Computed values

Crystal & Case & Functional & Remark & Result \\
\hline
MoH2Cp2 adsorbed on Si-terminated tetragonal MoSi2(112) precovered with 19.4 Mo per nm² & 1.65 nm² cell & rev-vdW-DF2 & an adsorbate's ring lies on the surface, and has nearly left its metal; an adsorbed state may be short-lived & shortest Mo_ads–Mo_surf distance 2.80 Å; smallest bond length between C of the adsorbate and Mo of the surface 2.25 Å; smallest bond length between H of the adsorbate and Mo of the surface 1.89 Å; maximum Mo-C bond length within the adsorbate 2.56 Å; longest C–C bond in the adsorbed species 1.49 Å; maximum Mo-H bond length within the adsorbate 1.97 Å \\
MoI4 adsorbed on Mo(110) precovered with 10.7 H per nm² & 1.12 nm² cell & rev-vdW-DF2 & it may split as it lands & shortest Mo_ads–Mo_surf distance 2.61 Å; smallest bond length between I of the adsorbate and Mo of the surface 2.86 Å; maximum Mo-I bond length within the adsorbate 2.88 Å \\